Computed values

Measurements on Cu2HgSiSe4 (Pmn21) find a density of 6.248 g/cm³ (wurtz-stannite, 300 K, X-ray).
Q: What does r2SCAN give for Cu2HgSiSe4 (space group Pmn21)?
A: The density is 6.19 g/cm^3, the energy relative to competing phases is -3 meV atom⁻¹ and the cohesion energy is 3.23 eV atom⁻¹.

Experimentally, BaMnO3 (β, hexagonal, P63/mmc) has a density of 6.07 g/cm³ (pycnometry).
Q: What does r2SCAN+U give for 9R-barium manganese trioxide?
A: The density is 6.15 g/cm^3 and the energy relative to competing phases is -27 meV atom⁻¹.

Task: estimate the r2SCAN result for Cu5AgBe4 (space group #83).
Answer: density 7.21 g/cm^3, energy relative to competing phases 84 meV atom⁻¹, cohesion energy 3.76 eV atom⁻¹ and D(EF) 0.27 per eV per atom

Q: What does r2SCAN give for Ba2MoO5 (space group #108)?
A: The density is 5.23 g/cm^3, the energy relative to competing phases is 89 meV atom⁻¹ and the cohesion energy is 5.72 eV atom⁻¹.

Task: estimate the r2SCAN+rVV10 result for Cs2(NO3)Br (space group #62).
Answer: density 3.94 g/cm^3, energy relative to competing phases 27 meV atom⁻¹ and cohesion energy 3.72 eV atom⁻¹

Q: What does r2SCAN give for Cs3KSn (space group #217)?
A: The density is 2.20 g/cm^3, the energy relative to competing phases is 27 meV atom⁻¹, the cohesion energy is 1.38 eV atom⁻¹ and the D(EF) is 0.59 per eV per atom.

Task: estimate the r2SCAN result for caesium aluminate (space group #64).
Answer: density 4.29 g/cm^3, energy relative to competing phases 34 meV atom⁻¹ and cohesion energy 5.23 eV atom⁻¹

Q: What does r2SCAN+rVV10 give for SbAsTe2Se (space group #156)?
A: The density is 6.07 g/cm^3, the energy relative to competing phases is 14 meV atom⁻¹ and the cohesion energy is 2.82 eV atom⁻¹.